Computed values

With r²SCAN, we obtain for Sc3Cu2Ga in P4/mmm a ⟨V_Bader⟩(Sc) of 11.7 Å3, a ⟨V_Bader⟩(Cu) of 22.5 Å3 and a ⟨V_Bader⟩(Ga) of 25.0 Å3.